formula	symmetry	system	method	mean outward NN displacement Δr around the defect [angstrom]	largest atomic shift in the host crystal [angstrom]
monoclinic Cs<sub>4</sub>HClBr<sub>2</sub>	P2/m	neutral Br antisite on the Cl site, 32-atom cell	HSE06	0.074	0.080
trigonal Mg<sub>3</sub>Y<sub>3</sub>PdCuAl	P3	neutral Pd antisite on the Mg site, 27-atom cell	r²SCAN	-0.061	0.141
rhombohedral CaY<sub>2</sub>Al<sub>9</sub>	R-3m	neutral Y antisite on the Ca site, 48-atom cell	r²SCAN	-0.017	0.041
Zn8S5Se3	R3m	neutral Se vacancy (site 2 of 3), 48-atom cell	r²SCAN	-0.363	0.668